clean Co(0001) surface, surface Co atom (bonded to 9 Co, and to O of the adsorbate; 0.1 Å above the adsorbate-free surface's top heavy atom; one of 3 alike) beside intact adsorbed OH, surface coverage 1.19 nm⁻² by r2SCAN on r2SCAN+rVV10 geometries => net Bader charge of the cobalt atom in the ground state 0.19 e, Bader charge of Co with the core hole (hole charge included) 0.06 e, on-site spin magnetic moment μs of Co (ground state, no core hole) 1.91 μ_B, m_spin at the Co site (core hole present) 0.59 μ_B